Calculated properties

Crystal	Space group	Case	Functional	Remark	Result
amorphous SiO2 with 4.1 OH per nm²	-	surface O atom (bonded to H and Si, and to Al of the adsorbate; donating an H bond to O; 1.3 Å below the adsorbate-free surface's top heavy atom) beside intact adsorbed AlEt3, coverage 0.69 per nm²	r²SCAN on r²SCAN+rVV10 geometries	one small patch, and a learned potential made the glass; the surface is metastable, as it has a lower form; at best metastable, as a reacted form is lower	O Bader charge (ground state) -1.55 e; final-state partial charge on O from Bader analysis, including the charge of the core hole -0.93 e
the reaction Mo((CH3)3CN)2(N(CH3)2)2(g) + Si2Cl6(g) + 4 H2(g) → MoSi2(s) + 2 CH3C(CH2)CH3(g) + 2 CH3NCH2(g) + 6 HCl(g) + 2 NH3(g)	-	-	r²SCAN+rVV10//rev-vdW-DF2	this method missed its lab check, putting depositions too far uphill	ΔEel for the reaction 5.46 eV; ΔrG at 200 °C, pi = 1 bar for every gas 0.76 eV; ΔrG at 300 °C, pi = 1 bar for every gas -0.19 eV; ΔrG at 400 °C, pi = 1 bar for every gas -1.12 eV
MoO2Cl2 adsorbed on Mo(110)	-	-	optB88-vdW//rev-vdW-DF2	the same calculation in rev-vdW-DF2 missed its lab check on binding energies	Gibbs adsorption energy within the harmonic approximation at 200 °C and 10 Pa -3.54 eV; Gibbs adsorption energy within the harmonic approximation at 300 °C and 10 Pa -3.25 eV; Gibbs adsorption energy within the harmonic approximation at 400 °C and 10 Pa -2.97 eV
wurtzite-structure Al0.75Sc0.25N with 12.5% of its cation sites occupied by Gd	-	stress-free, one quasi-random Al30Sc12Gd6N48 cell	DFT-PBEsol	the same calculation in r2SCAN+rVV10 missed its lab check	εxx^∞ (x ⊥ c) 5.69; optical dielectric constant along the c-axis 5.97
Nb(110) with 0.8 F per nm² on its terrace	-	etch step *Nb + *F → NbF(g) (the Nb is an adatom, and takes F from the terrace), 1.23 nm² cell	r²SCAN+rVV10	not checked against measurements; the open-shell product is less sure	ΔE_rxn (to separated products) 5.36 eV; ΔE_des of the gaseous product 4.89 eV; E_des (from the most stable adsorbed form found) 5.07 eV
reaction WCp2* → W(Cp)* + (Cp)* on W(110)	-	-	harmonic transition-state theory on RPBE//rev-vdW-DF2	-	lg(k_fwd/s⁻¹) at 200 °C 5.4; lg(k_fwd/s⁻¹) at 300 °C 6.8; lg(k_fwd/s⁻¹) at 400 °C 7.8; log10 of the reverse rate coefficient in s⁻¹ per surface site at 300 °C, for unit coverages of the reacting species 4.1
neutral loss of SH on electron ionization of gaseous WCl5(SH) (products: WCl5⁺ + SH + 2 e⁻)	-	-	B2GP-PLYP-D3(BJ)//ωB97X-D3(BJ)	not checked against measurements	thermodynamic threshold (T = 0 K) 10.07 eV
Ti3B4	No. 71	-	DFT-PBEsol	not checked against measurements	G/A (ballistic) across (001) 0.414 ×10¹⁵ S/m²; G/A (ballistic) across (100) 0.731 ×10¹⁵ S/m²; G/A (ballistic) across (010) 0.431 ×10¹⁵ S/m²; G/A (ballistic) across (110) 0.630 ×10¹⁵ S/m²; G/A (ballistic) across (101) 0.721 ×10¹⁵ S/m²; G/A (ballistic) across (011) 0.435 ×10¹⁵ S/m²
InGaZnO4	No. 10	silver dopant on a gallium site, with its cations ordered, net spin 1 μB at charge +1 and 0 μB at charge 0	DFT-r2SCAN	one charge would lose its carrier to a band; depends on the cell's size; this method missed its lab check	(1+/0) level relative to the valence band maximum -0.12 eV; donor ionization energy (1+/0) 1.91 eV
the gas-phase abstraction BBr3 + CH3 → BBr2 + CH3Br	-	-	r²SCAN-D4//ωB97X-D3(BJ)	-	ΔH_rxn at 298 K 121.9 kJ mol⁻¹
a single Ru adatom on Cu(100) with a quarter monolayer of I	-	-	r²SCAN+rVV10	the added element's arrangement is assumed	nearest-neighbor Cu distance at the saddle point of the minimum-barrier hop 2.43 Å; adatom z coordinate at the saddle point of the easiest hop, with the clean surface's topmost atom at z = 0 -0.15 Å; Bader charge at the saddle point of the lowest-barrier hop 0.23 e; magnitude of the adatom's Hirshfeld spin moment at the transition state of the lowest-barrier hop 2.36 μB
the gas-phase dissociation GeH2F → GeH2 + F	-	-	PBE0-D3(BJ)//ωB97X-D3(BJ)	not checked against measurements	dissociation energy at 0 K 4.20 eV
gas-phase reaction (CH3)2NNH2 → CH3NNH2 + CH3	-	-	ωB97M(2)//PBE0-D3(BJ)	not checked against measurements	enthalpy of reaction at 298 K 273.3 kJ mol⁻¹
Ga-doped rutile TiO2 with 2 Ga replacing Ti and 2 interstitial H per 8 formula units	-	lowest arrangement found, stress-free, space group P1, the ideal rutile cell's axes a ≤ b, single domain at 0 K and fixed strain	r²SCAN+rVV10 with PBEsol's Born charges and ε∞	this method missed its lab check; undoped rutile TiO2 comes out much too soft	mean static dielectric constant ε0 60.6; static dielectric constant ε0 in the a direction 46.4; static dielectric constant along b 50.9; c-axis static dielectric constant 84.4
PO(a) → O(a) + P(a) dissociation step on the Al/Sc-terminated Al3Sc(111) facet	-	-	rev-vdW-DF2	the saddle has no imaginary mode on a rigid slab	stretched O-P bond length in the TS geometry (bond breaking) 1.96 Å; q_Bader(ads) at the TS -2.25 e; E_ZPE(TS) − E_ZPE(IS) -0.03 eV
perovskite DyAlO3	-	stress-free, space group Pnma, pseudocubic axes a ≤ b ≤ c, single domain at 0 K and fixed strain	DFT (LDA)	-	static dielectric constant ε0 in the a direction 15.3; static dielectric constant along b 16.0; c-axis static dielectric constant 16.0
zinc-blende GaAs	F-43m	Pb on Ga's site, charge +1	r²SCAN + T-matrix	not checked against measurements; the defect's scattering is probably a little low; a weak resonance can come from the cell's size	phonon-scattering resonance frequency f_res 1.6 THz
reactant complex of the gas-phase reaction Al(CH3CH(CH3)O)(CH3)2 + Si(OOH)(OSiH3)3 → Al(OOSi(OSiH3)3)(CH3CH(CH3)O)(CH3) + CH4	-	singlet; second reactant: a molecular model of a hydroperoxide; surface modeled: silica	PW6B95-D3(BJ)//ωB97X-D3(BJ)	not checked against measurements	ΔH(298 K) relative to separated reactants -102.1 kJ mol⁻¹
(OH + H)/Si(100)-(2×1) (1 OH and 1 H per dimer, all OH on the same side of the row)	-	reaction O-[C3H9Si]* + Ru(EtCp)2 → O-Ru(EtCp)* + [C3H9Si]EtCp (Ru(EtCp)2 = bis(ethylcyclopentadienyl)ruthenium) at a full inhibitor layer of (dimethylamino)trimethylsilane (bound by SiMe3(NMe2) + H* → SiC3H9* + C2H7N; 3.4 per nm²), less one molecule per cell,, 1.18 nm² cell	rev-vdW-DF2//r²SCAN+rVV10	not checked against measurements; from a constrained structure, not a true saddle	ΔETS (vs. separated reactants) 3.93 eV; activation energy from the adsorbed state 4.81 eV
TiN(001)/m-HfO2(010)/TiN(001) stack with 3.7 extra O atoms per nm²	-	O atom (bonded to 1 Ti at 1.81 Å and 1 Hf at 1.97 Å with an angle of 122°; 2.5 Å from the defect's centre; 1.9 Å into the monoclinic HfO2(010) from the electrode's outer plane) at interstitial F (2.6 Å into the monoclinic HfO2(010) from the electrode's outer plane) in a stack	r²SCAN ΔSCF	atoms' shifts narrowly missed their lab check; one small model of the interface; includes a wider rearrangement of the stack	ΔEB(O 1s) relative to the same atom in the defect-free system -0.57 eV
Ga dangling bond (backed by two As and one O) with Si in place of the Ga near the interface of Al2O3 on cation-terminated In0.5Ga0.5As(001)	-	0.4 Å into the In0.5Ga0.5As from interface 1, the upper cation-terminated (001) face of In0.5Ga0.5As against Al2O3	DFT-HSE06	one site in one model; the defect moves or rebonds away from this site; a hybrid's energy for a metal is a doubtful reference; not checked against measurements	passivation reaction energy (negative if exothermic) exchanging atoms with Si and α-Ga (Fermi level at mid-gap of In0.5Ga0.5As) 0.82 eV
gaseous SbH2(SiMe3)	-	name: dihydrido(trimethylsilyl)antimony	PBE0-D3(BJ)//ωB97X-D3(BJ)	not checked against measurements	IP_vert 8.41 eV; adiabatic ionization energy 7.79 eV
amorphous Al2O3 with 7.2 OH/nm²	-	reaction O-H* + MoOF4 → O-MoOF3* + HF at a full inhibitor layer of acetylacetone (enol) (bound by Hacac + OH* → C5H7O2* + H2O; 3.6 per nm²), 1.11 nm² cell, gas at 10 Pa	transition-state theory on r²SCAN+rVV10	not checked against measurements; one patch of a glass that a learned potential made; the slab has a lower form; with estimated vibrations	log10 A (s⁻¹) for desorption of the gaseous product at 400 °C 14.2
Si2N2O	Cmc21	vacancy of O, charge -2	DFT-r2SCAN	such values missed their lab check; the frozen core may make Si's shifts 10 to 20% too large	initial-state ΔEB(Si 2p), defective minus perfect crystal, for a single atom 3.6 Å from the defect centre (highest signed value of 3 site types there) -0.98 eV; initial-state Si 2p core-level shift ΔEB with respect to the perfect crystal for the atom at 4.3 Å from the defect centre -1.61 eV